Calculated properties

aminated monoclinic HfO2(001) (bridging NH2: 3.8 nm⁻², bridging OH: 3.8 nm⁻²), Mo atom (bonded to 2 O and 2 Cl, and to O of the surface) of intact adsorbed MoO2Cl2, coverage 0.95 per nm² | r²SCAN ΔSCF on r²SCAN+rVV10 geometries (remark: not checked against measurements; the surface is metastable, as it has a lower form; less sure, as electrons probably drifted into a level that the hole pulls down; less sure for a transition metal in a compound) | Mo 3d5/2 XPS chemical shift vs. Mo bonded to 2 O and 2 Cl in MoO2Cl2 vapor: -2.74 eV | Mo 3d5/2 binding energy shift due to final-state effects (reference: Mo attached to 2 O and 2 Cl in an isolated MoO2Cl2 molecule): -1.64 eV